| crystal | space group | theory | result | observed |
|---|---|---|---|---|
| costibite CoSbS | Pmn21 | r²SCAN | ε2^inter(0.5 eV) 0.00; ε2^inter(0.75 eV) 0.47; ε2^inter(1 eV) 2.0; ε2^inter(1.25 eV) 6.3; ε2^inter(1.5 eV) 13; ε2^inter(2 eV) 20 | - |
| Al2Sn(BO3)2F2 | I41/amd | r²SCAN shifted to the HSE06 gap | threshold energy for direct absorption of 1 per micrometer 5.57 eV; calculated absorption edge offset above Eg 0.24 eV; threshold energy for direct absorption of 10 per micrometer 6.00 eV; coefficient of direct absorption for 589 nm light 0.00 per μm; photovoltaic efficiency limit of a 0.5 μm film from direct optical transitions 0.0 % | - |
| AgNaCsF6 | C2 | HSE06 | maximum absolute local magnetic moment on Ag (atomic-sphere integration) 0.38 μB; maximum absolute local magnetic moment on F (atomic-sphere integration) 0.24 μB | - |
| LaY3Mn4Si4 | P4mm | r²SCAN | mean Bader basin volume V_Bader of La 24.7 Å^3; mean Bader basin volume V_Bader of Y 17.6 Å^3; mean Bader basin volume V_Bader of Mn 14.1 Å^3; mean Bader basin volume V_Bader of Si 26.7 Å^3 | - |
| CoZr4Si | P4/mcc | r²SCAN+SOC | magnetocrystalline anisotropy constant -0.78 MJ/m³; magnetocrystalline anisotropy energy -0.55 meV per magnetic atom | - |
| C10H6O4N4 | Fmmm | r²SCAN+rVV10 | B/G 1.94; longitudinal sound velocity vL 5.54 km s⁻¹; transverse elastic wave velocity vt 3.06 km s⁻¹; average elastic wave velocity vm 3.41 km s⁻¹; Debye temperature 483 K; minimum lattice thermal conductivity κ_min 1.5 W/mK | - |
| W2O13P3 | P-1 | r²SCAN+U shifted to the HSE06 gap | refractive index n (λ → ∞) 1.83; ε_inf 3.34; n at 589 nm 1.93; Δn (long-wavelength limit) 0.129; optical anisotropy Δn (589 nm) 0.182; threshold energy for direct absorption of 1 per micrometer 2.15 eV | - |
| Sr6Ag5Au | Cmmm | r²SCAN | (ρλ)_max (worst transport axis) 13.1 ×10⁻¹⁶ Ω m² | - |
| Zn2Cu4Mg | I4/mmm | r²SCAN | shortest Zn–Zn distance 2.42 angstrom; shortest Cu–Cu distance 2.44 angstrom; Mg–Cu nearest-neighbor distance 2.69 angstrom | - |
| Rh2Ru3FeTi2B2 | P2/m | r²SCAN | total magnetic moment per atom 0.03 μ_B/atom | Rh2Ru3FeTi2B2 (P4/mbm): saturation moment per atom = 0.17 μB (5 K, at 7 T) |
| ZnIrRhNb | F-43m | r²SCAN | mean Bader basin volume V_Bader of Nb 12.1 Å^3; mean Bader basin volume V_Bader of Rh 16.6 Å^3; mean Bader basin volume V_Bader of Ir 19.8 Å^3; mean Bader basin volume V_Bader of Zn 10.9 Å^3 | - |
| TiPbTeO6 | P-31c | r²SCAN | volume 14.1 Å^3/atom | - |
| Au8La3Ge3 | C2/m | r²SCAN | density of states at the Fermi level with spin-orbit coupling 0.38 per eV per atom | - |
| YAgO2 | Pnma | r²SCAN shifted to the HSE06 gap | refractive index n (λ → ∞) 2.18; ε_inf 4.74; n at 589 nm 2.26; Δn (long-wavelength limit) 0.059; optical anisotropy Δn (589 nm) 0.079; νd 18 | - |
| Sn4ZnSb5 | R3m | r²SCAN+rVV10 | formation energy per atom 0.09 eV per atom | - |
| BaIO3F | P21/c | r²SCAN+rVV10 | distance to the convex hull 0.0 meV/atom; crystal binding energy relative to isolated atoms 4.16 eV per atom; D_calc 5.58 g cm⁻³; ΔHf (incl. SOC) -1.961 eV per atom | - |